Relaxed structures from a DFT study of interstitial Ag at the Frank partial of interstitial type in Si (Fd-3m)

They can include metastable forms and reference structures, such as a clean host or a free molecule. Learned potentials proposed many of the starting structures, and made any amorphous part.

The defect in the dipole's cell (AgSi624, charge +1), relaxed in r2SCAN:
625
Lattice="20.0514 -20.3168 -0.0005 20.2121 20.3168 -0.0013 0 0 15.3992" pbc="T T T"
Si 25.355 -12.402 0.02
Si 18.644 -9.763 0.018
Si 14.132 -9.138 0.003
Si 20.891 -9.022 0.038
Si 14.14 -6.753 0.042
Si 25.552 6.826 0.043
Si 18.799 9.021 0.037
Si 25.575 9.214 0.004
Si 21.045 9.776 0.016
Si 14.34 12.39 0.02
Si 25.369 -10.061 0.058
Si 27.655 -9.54 0.102
Si 27.653 -7.161 0.119
Si 20.91 -6.674 0.078
Si 29.927 -6.612 0.137
Si 23.188 -6.002 0.098
Si 16.374 -5.89 0.066
Si 23.22 -3.632 0.137
Si 16.385 -3.513 0.117
Si 11.8 -2.806 0.12
Si 18.662 -2.736 0.128
Si 21.034 2.753 0.127
Si 27.888 3.354 0.112
Si 23.308 3.546 0.115
Si 16.452 3.603 0.139
Si 23.326 5.928 0.063
Si 16.496 5.978 0.099
Si 9.777 6.554 0.131
Si 18.774 6.671 0.077
Si 12.043 7.131 0.118
Si 12.042 9.51 0.102
Si 14.324 10.047 0.058
Si 29.955 -4.229 0.192
Si 25.504 -2.954 0.166
Si 18.712 -0.365 0.191
Si 20.987 0.38 0.192
Si 14.166 2.892 0.166
Si 9.757 4.159 0.176
Si 25.466 -0.547 0.277
Si 14.175 0.473 0.279
Si 11.914 -0.293 0.426
Si 27.767 -0.086 0.462
Si 8.296 -1.332 1.471
Si 31.362 1.34 1.466
Si 6.008 -1.131 1.596
Si 33.655 1.144 1.608
Si 35.855 -1.95 1.747
Si 33.748 -1.118 1.674
Si 5.947 1.129 1.653
Si 3.837 1.957 1.738
Si 37.801 1.981 1.734
Si 22.083 18.354 1.731
Si 19.736 -19.146 1.751
Si 17.558 -15.995 1.836
Si 6.384 -4.755 1.84
Si 8.503 -3.626 1.84
Si 31.183 3.655 1.826
Si 33.305 4.788 1.837
Si 22.127 16.014 1.834
Si 19.935 19.161 1.75
Si 24.115 -16.062 1.869
Si 19.753 -15.204 1.854
Si 26.441 -13.257 1.944
Si 13.085 -13.198 1.869
Si 19.751 -12.874 1.897
Si 15.268 -12.226 1.889
Si 21.986 -12.15 1.919
Si 15.274 -9.868 1.926
Si 10.813 -9.553 1.893
Si 17.502 -9.017 1.947
Si 10.855 -7.177 1.889
Si 33.337 -4.749 1.903
Si 35.628 -4.25 1.87
Si 6.36 4.736 1.898
Si 28.844 7.252 1.897
Si 22.194 9.04 1.945
Si 28.885 9.626 1.896
Si 24.416 9.91 1.926
Si 17.706 12.153 1.918
Si 24.427 12.265 1.887
Si 19.938 12.887 1.896
Si 13.257 13.243 1.948
Si 26.612 13.238 1.866
Si 19.935 15.217 1.853
Si 28.741 -10.453 2.031
Si 22.006 -9.816 1.96
Si 24.283 -9.196 1.985
Si 31.01 -7.525 2.049
Si 24.302 -6.834 2.021
Si 17.518 -6.655 1.988
Si 26.585 -6.227 2.048
Si 12.98 -6.022 1.971
Si 19.78 -5.885 2.007
Si 12.967 -3.588 2.035
Si 19.811 -3.521 2.049
Si 15.229 -2.734 2.049
Si 24.461 2.747 2.039
Si 19.884 3.532 2.048
Si 19.916 5.896 2.005
Si 26.712 6.099 1.98
Si 13.11 6.2 2.047
Si 22.176 6.678 1.986
Si 15.389 6.822 2.021
Si 8.693 7.486 2.041
Si 15.412 9.185 1.985
Si 17.685 9.818 1.96
Si 10.959 10.419 2.034
Si 26.617 -3.823 2.087
Si 28.907 -3.22 2.15
Si 22.099 -2.795 2.067
Si 22.125 -0.415 2.122
Si 17.572 0.422 2.123
Si 17.596 2.798 2.066
Si 10.792 3.154 2.135
Si 26.698 3.66 2.098
Si 13.071 3.795 2.082
Si 15.305 -0.34 2.176
Si 24.394 0.344 2.177
Si 10.876 0.719 2.426
Si 28.847 -0.801 2.498
Si 8.822 -0.063 3.334
Si 30.881 0.072 3.349
Si 5.03 -1.919 3.543
Si 32.546 -1.597 3.589
Si 2.875 -1.153 3.647
Si 36.797 1.171 3.648
Si 7.146 1.598 3.573
Si 34.64 1.941 3.551
Si 20.749 -18.342 3.68
Si 36.845 -1.142 3.67
Si 2.836 1.158 3.663
Si 18.93 18.355 3.683
Si 20.828 -16.001 3.774
Si 23.045 -15.265 3.797
Si 16.464 -15.226 3.766
Si 23.076 -12.953 3.841
Si 16.432 -12.904 3.809
Si 18.644 -12.099 3.826
Si 11.957 -10.221 3.817
Si 9.707 -6.526 3.804
Si 5.179 -4.207 3.755
Si 9.726 -4.138 3.788
Si 32.251 -3.884 3.82
Si 7.443 3.881 3.819
Si 29.972 4.177 3.781
Si 34.508 4.233 3.753
Si 29.994 6.572 3.801
Si 32.127 7.732 3.795
Si 27.737 10.274 3.82
Si 21.05 12.116 3.824
Si 27.782 12.635 3.797
Si 23.259 12.932 3.807
Si 16.616 12.955 3.841
Si 16.645 15.269 3.798
Si 23.223 15.252 3.765
Si 18.859 16.013 3.774
Si 25.356 -12.4 3.87
Si 25.371 -10.058 3.908
Si 18.648 -9.759 3.868
Si 14.118 -9.158 3.853
Si 20.897 -9.013 3.888
Si 14.134 -6.766 3.892
Si 20.921 -6.663 3.928
Si 23.2 -5.978 3.948
Si 16.369 -5.897 3.917
Si 23.329 5.918 3.913
Si 16.497 5.977 3.948
Si 18.774 6.67 3.927
Si 25.553 6.821 3.901
Si 18.799 9.021 3.887
Si 25.575 9.21 3.855
Si 21.045 9.775 3.866
Si 14.324 10.047 3.909
Si 14.34 12.39 3.873
Si 27.657 -9.534 3.952
Si 27.655 -7.154 3.97
Si 29.924 -6.589 3.986
Si 29.945 -4.199 4.04
Si 23.242 -3.602 3.989
Si 16.382 -3.518 3.967
Si 25.528 -2.898 4.016
Si 11.799 -2.807 3.97
Si 18.66 -2.739 3.978
Si 18.711 -0.367 4.04
Si 20.987 0.376 4.04
Si 21.038 2.75 3.975
Si 27.913 2.825 3.977
Si 14.166 2.891 4.016
Si 23.316 3.533 3.965
Si 16.453 3.602 3.988
Si 9.757 4.159 4.026
Si 9.777 6.554 3.981
Si 12.043 7.13 3.969
Si 12.042 9.509 3.954
Si 25.52 -0.474 4.13
Si 14.175 0.472 4.128
Si 11.913 -0.294 4.275
Si 27.777 0.295 4.286
Si 8.295 -1.332 5.321
Si 31.385 1.352 5.336
Si 6.008 -1.13 5.445
Si 33.739 -1.115 5.519
Si 5.945 1.13 5.503
Si 33.673 1.147 5.459
Si 19.737 -19.144 5.601
Si 35.847 -1.949 5.595
Si 3.833 1.957 5.59
Si 37.802 1.982 5.584
Si 22.083 18.357 5.582
Si 19.936 19.162 5.603
Si 24.115 -16.062 5.719
Si 17.558 -15.993 5.685
Si 19.753 -15.203 5.703
Si 13.082 -13.202 5.716
Si 19.754 -12.872 5.746
Si 15.265 -12.227 5.736
Si 10.809 -9.564 5.739
Si 10.855 -7.185 5.736
Si 6.382 -4.754 5.691
Si 33.334 -4.739 5.748
Si 35.627 -4.249 5.719
Si 8.502 -3.625 5.689
Si 31.19 3.654 5.684
Si 6.36 4.737 5.747
Si 33.307 4.788 5.687
Si 28.841 7.224 5.734
Si 28.887 9.604 5.737
Si 24.427 12.263 5.736
Si 19.938 12.887 5.745
Si 26.61 13.239 5.716
Si 19.935 15.218 5.702
Si 22.125 16.018 5.682
Si 26.441 -13.256 5.793
Si 21.988 -12.147 5.768
Si 15.273 -9.87 5.774
Si 22.01 -9.812 5.81
Si 24.285 -9.189 5.834
Si 17.502 -9.017 5.795
Si 17.518 -6.656 5.837
Si 12.978 -6.026 5.82
Si 26.721 6.057 5.814
Si 22.177 6.673 5.835
Si 22.194 9.036 5.794
Si 15.412 9.184 5.835
Si 17.685 9.817 5.809
Si 24.417 9.907 5.775
Si 17.706 12.152 5.768
Si 13.255 13.251 5.795
Si 28.742 -10.451 5.88
Si 31.007 -7.514 5.893
Si 24.307 -6.826 5.869
Si 26.588 -6.212 5.895
Si 19.781 -5.884 5.856
Si 26.624 -3.804 5.931
Si 12.967 -3.591 5.884
Si 19.812 -3.52 5.898
Si 22.1 -2.791 5.916
Si 15.228 -2.736 5.899
Si 24.471 2.747 5.897
Si 17.597 2.796 5.916
Si 19.885 3.53 5.897
Si 26.729 3.613 5.884
Si 13.072 3.793 5.931
Si 19.916 5.894 5.855
Si 13.111 6.197 5.896
Si 15.389 6.821 5.87
Si 8.694 7.487 5.891
Si 10.958 10.426 5.881
Si 28.902 -3.163 5.984
Si 22.124 -0.414 5.972
Si 15.304 -0.341 6.025
Si 24.39 0.349 6.024
Si 17.57 0.421 5.972
Si 10.792 3.153 5.985
Si 28.817 -0.718 6.285
Si 10.877 0.718 6.275
Si 8.823 -0.063 7.183
Si 30.862 0.077 7.197
Si 5.03 -1.916 7.392
Si 32.534 -1.589 7.435
Si 7.147 1.598 7.422
Si 34.645 1.942 7.406
Si 20.743 -18.341 7.534
Si 2.875 -1.153 7.498
Si 36.839 -1.143 7.519
Si 2.832 1.158 7.515
Si 36.799 1.171 7.501
Si 18.925 18.355 7.532
Si 20.828 -16 7.624
Si 23.045 -15.265 7.646
Si 16.465 -15.225 7.616
Si 9.707 -6.53 7.65
Si 5.176 -4.204 7.604
Si 9.726 -4.141 7.636
Si 29.966 4.177 7.63
Si 34.51 4.233 7.603
Si 29.99 6.569 7.648
Si 32.124 7.73 7.642
Si 27.783 12.628 7.641
Si 16.646 15.269 7.645
Si 23.22 15.257 7.612
Si 18.859 16.013 7.623
Si 23.077 -12.952 7.69
Si 16.431 -12.903 7.656
Si 25.357 -12.398 7.718
Si 18.644 -12.098 7.674
Si 11.956 -10.223 7.664
Si 18.649 -9.758 7.716
Si 14.117 -9.159 7.701
Si 20.897 -9.012 7.737
Si 14.134 -6.768 7.741
Si 32.251 -3.878 7.668
Si 7.443 3.881 7.669
Si 25.56 6.8 7.731
Si 18.797 9.021 7.736
Si 25.579 9.196 7.697
Si 21.043 9.775 7.713
Si 27.739 10.264 7.661
Si 21.048 12.117 7.673
Si 14.34 12.392 7.719
Si 23.254 12.939 7.651
Si 16.617 12.955 7.69
Si 25.372 -10.056 7.756
Si 27.658 -9.532 7.8
Si 27.655 -7.15 7.814
Si 20.921 -6.662 7.777
Si 29.92 -6.575 7.826
Si 23.2 -5.977 7.797
Si 16.369 -5.898 7.765
Si 23.242 -3.601 7.837
Si 16.381 -3.518 7.816
Si 11.799 -2.808 7.819
Si 18.659 -2.74 7.826
Si 21.036 2.749 7.826
Si 27.901 2.828 7.818
Si 23.314 3.533 7.813
Si 16.453 3.601 7.838
Si 23.329 5.916 7.763
Si 16.496 5.976 7.797
Si 9.778 6.553 7.83
Si 18.773 6.669 7.775
Si 12.044 7.128 7.816
Si 12.043 9.506 7.798
Si 14.324 10.048 7.757
Si 29.941 -4.177 7.867
Si 25.528 -2.895 7.863
Si 18.707 -0.368 7.889
Si 20.981 0.376 7.887
Si 14.166 2.89 7.866
Si 9.757 4.159 7.875
Si 25.516 -0.472 7.977
Si 14.175 0.471 7.978
Si 11.914 -0.294 8.125
Si 27.772 0.301 8.129
Si 8.297 -1.331 9.169
Si 31.379 1.357 9.185
Si 6.009 -1.131 9.295
Si 33.666 1.148 9.309
Si 35.838 -1.948 9.443
Si 33.728 -1.115 9.368
Si 5.947 1.13 9.353
Si 3.836 1.957 9.438
Si 37.791 1.981 9.443
Si 22.083 18.355 9.432
Si 19.729 -19.145 9.457
Si 17.558 -15.994 9.534
Si 6.383 -4.752 9.536
Si 8.502 -3.624 9.537
Si 31.194 3.661 9.529
Si 33.31 4.793 9.536
Si 22.126 16.015 9.534
Si 19.935 19.161 9.452
Si 24.114 -16.062 9.568
Si 19.754 -15.204 9.553
Si 26.44 -13.257 9.642
Si 13.085 -13.197 9.562
Si 19.753 -12.873 9.595
Si 15.267 -12.225 9.584
Si 21.987 -12.148 9.617
Si 15.274 -9.868 9.622
Si 10.811 -9.56 9.587
Si 17.502 -9.017 9.644
Si 10.856 -7.183 9.584
Si 33.337 -4.742 9.593
Si 35.628 -4.25 9.567
Si 6.36 4.736 9.597
Si 28.842 7.232 9.58
Si 22.192 9.04 9.641
Si 28.887 9.612 9.584
Si 24.41 9.921 9.605
Si 17.706 12.153 9.618
Si 24.424 12.273 9.575
Si 19.938 12.887 9.595
Si 13.255 13.248 9.642
Si 26.61 13.241 9.558
Si 19.934 15.218 9.553
Si 28.741 -10.454 9.727
Si 22.008 -9.814 9.659
Si 24.284 -9.191 9.683
Si 31.009 -7.526 9.723
Si 24.305 -6.829 9.718
Si 17.517 -6.656 9.686
Si 26.587 -6.218 9.742
Si 12.979 -6.025 9.668
Si 19.779 -5.885 9.704
Si 12.967 -3.59 9.733
Si 19.809 -3.522 9.747
Si 15.228 -2.735 9.748
Si 19.883 3.531 9.746
Si 26.71 3.627 9.712
Si 19.914 5.895 9.703
Si 26.719 6.073 9.663
Si 13.11 6.199 9.745
Si 22.174 6.676 9.681
Si 15.389 6.822 9.719
Si 8.693 7.486 9.739
Si 15.412 9.184 9.683
Si 17.685 9.818 9.659
Si 10.959 10.418 9.722
Si 26.622 -3.81 9.774
Si 28.905 -3.182 9.826
Si 22.097 -2.794 9.764
Si 22.114 -0.416 9.82
Si 17.571 0.421 9.823
Si 24.461 2.745 9.75
Si 17.596 2.797 9.766
Si 10.792 3.153 9.834
Si 13.072 3.795 9.781
Si 15.305 -0.341 9.876
Si 24.377 0.345 9.867
Si 28.839 -0.734 10.108
Si 10.877 0.718 10.124
Si 8.823 -0.064 11.033
Si 30.86 0.083 11.05
Si 5.032 -1.92 11.242
Si 32.524 -1.593 11.285
Si 2.877 -1.155 11.347
Si 7.148 1.598 11.272
Si 34.617 1.942 11.269
Si 20.749 -18.342 11.381
Si 36.837 -1.143 11.365
Si 2.837 1.157 11.363
Si 36.779 1.17 11.36
Si 18.924 18.356 11.38
Si 20.827 -16.002 11.474
Si 23.044 -15.266 11.496
Si 16.468 -15.226 11.465
Si 23.074 -12.954 11.539
Si 16.431 -12.904 11.505
Si 18.644 -12.1 11.524
Si 11.961 -10.21 11.513
Si 9.707 -6.523 11.497
Si 5.179 -4.208 11.454
Si 9.726 -4.136 11.485
Si 32.258 -3.888 11.516
Si 7.443 3.881 11.518
Si 29.984 4.213 11.473
Si 34.511 4.237 11.452
Si 30.003 6.601 11.495
Si 25.536 6.86 11.549
Si 32.136 7.745 11.49
Si 25.566 9.237 11.529
Si 27.737 10.281 11.503
Si 21.05 12.117 11.523
Si 27.782 12.64 11.487
Si 23.26 12.931 11.503
Si 16.616 12.956 11.54
Si 16.644 15.271 11.496
Si 23.223 15.251 11.464
Si 18.858 16.013 11.473
Si 25.355 -12.403 11.568
Si 25.369 -10.062 11.605
Si 18.647 -9.76 11.565
Si 27.654 -9.541 11.648
Si 14.122 -9.153 11.55
Si 20.895 -9.017 11.586
Si 14.136 -6.763 11.59
Si 20.915 -6.668 11.626
Si 23.194 -5.99 11.646
Si 16.37 -5.895 11.615
Si 23.324 5.927 11.61
Si 16.496 5.978 11.648
Si 18.774 6.67 11.626
Si 18.798 9.021 11.587
Si 12.042 9.51 11.648
Si 21.044 9.776 11.564
Si 14.324 10.046 11.605
Si 14.34 12.389 11.566
Si 27.651 -7.163 11.66
Si 29.926 -6.62 11.66
Si 29.957 -4.242 11.678
Si 23.229 -3.616 11.686
Si 16.382 -3.516 11.666
Si 25.515 -2.927 11.709
Si 11.8 -2.805 11.668
Si 18.66 -2.738 11.676
Si 18.71 -0.366 11.741
Si 20.985 0.379 11.74
Si 21.034 2.753 11.676
Si 14.166 2.892 11.716
Si 27.901 2.916 11.662
Si 23.31 3.541 11.665
Si 16.452 3.603 11.688
Si 9.757 4.159 11.725
Si 9.777 6.554 11.68
Si 12.043 7.131 11.667
Si 25.467 -0.509 11.822
Si 14.175 0.472 11.828
Si 27.726 0.159 11.949
Si 11.914 -0.293 11.974
Si 8.296 -1.332 13.02
Si 6.009 -1.132 13.145
Si 31.316 1.346 13.061
Si 33.725 -1.115 13.212
Si 5.948 1.129 13.202
Si 33.63 1.151 13.176
Si 19.736 -19.146 13.301
Si 35.839 -1.942 13.29
Si 3.837 1.957 13.288
Si 37.8 1.98 13.286
Si 22.083 18.354 13.281
Si 19.936 19.161 13.3
Si 24.115 -16.062 13.418
Si 17.557 -15.995 13.385
Si 19.751 -15.206 13.403
Si 13.088 -13.188 13.412
Si 19.749 -12.876 13.446
Si 15.272 -12.222 13.434
Si 10.817 -9.545 13.436
Si 10.857 -7.172 13.433
Si 6.384 -4.756 13.389
Si 33.336 -4.751 13.443
Si 35.625 -4.246 13.418
Si 8.503 -3.626 13.388
Si 31.193 3.685 13.382
Si 6.36 4.736 13.447
Si 33.318 4.801 13.386
Si 28.856 7.277 13.424
Si 28.889 9.644 13.429
Si 24.428 12.263 13.434
Si 19.938 12.886 13.445
Si 26.612 13.237 13.412
Si 19.935 15.217 13.402
Si 22.127 16.014 13.383
Si 26.44 -13.257 13.493
Si 21.984 -12.153 13.467
Si 15.276 -9.864 13.473
Si 22.002 -9.821 13.509
Si 24.278 -9.204 13.533
Si 17.504 -9.015 13.494
Si 17.519 -6.653 13.536
Si 12.981 -6.019 13.518
Si 26.668 3.802 13.531
Si 26.697 6.199 13.477
Si 22.175 6.68 13.533
Si 22.193 9.042 13.492
Si 15.412 9.185 13.533
Si 17.685 9.818 13.509
Si 24.417 9.908 13.469
Si 17.706 12.153 13.467
Si 13.257 13.241 13.491
Si 28.74 -10.453 13.579
Si 31.008 -7.521 13.585
Si 24.293 -6.846 13.568
Si 26.575 -6.247 13.591
Si 19.781 -5.884 13.555
Si 26.602 -3.848 13.624
Si 12.968 -3.586 13.583
Si 19.811 -3.518 13.597
Si 28.918 -3.363 13.649
Si 22.101 -2.792 13.615
Si 15.229 -2.733 13.598
Si 17.596 2.798 13.616
Si 24.469 2.771 13.6
Si 19.883 3.532 13.597
Si 13.071 3.795 13.631
Si 19.915 5.896 13.554
Si 13.11 6.2 13.595
Si 15.389 6.822 13.57
Si 8.693 7.486 13.59
Si 10.958 10.421 13.578
Si 22.126 -0.409 13.674
Si 15.305 -0.339 13.726
Si 17.571 0.423 13.673
Si 24.397 0.356 13.727
Si 10.792 3.154 13.684
Si 28.867 -1.006 14.024
Si 10.877 0.719 13.975
Ag 28.422 1.55 14.006
Si 8.823 -0.065 14.883
Si 30.861 -0.005 14.911
Si 5.031 -1.92 15.092
Si 32.569 -1.625 15.146
Si 7.148 1.597 15.122
Si 34.635 1.942 15.108
Si 20.75 -18.343 15.23
Si 2.876 -1.155 15.196
Si 36.839 -1.144 15.215
Si 2.837 1.157 15.212
Si 36.793 1.169 15.198
Si 18.926 18.355 15.229
Si 20.827 -16.002 15.324
Si 23.044 -15.266 15.346
Si 16.465 -15.226 15.316
Si 5.179 -4.208 15.305
Si 9.726 -4.138 15.337
Si 34.509 4.234 15.305
Si 30.041 4.362 15.331
Si 32.166 7.791 15.344
Si 27.783 12.634 15.344
Si 16.644 15.271 15.345
Si 23.223 15.251 15.314
Si 18.858 16.013 15.323
Si 23.075 -12.954 15.39
Si 16.429 -12.905 15.358
Si 18.641 -12.102 15.375
Si 11.973 -10.179 15.366
Si 9.708 -6.527 15.351
Si 32.259 -3.907 15.37
Si 7.443 3.88 15.369
Si 30.034 6.705 15.352
Si 27.74 10.272 15.365
Si 21.05 12.117 15.374
Si 23.26 12.931 15.356
Si 16.616 12.957 15.389
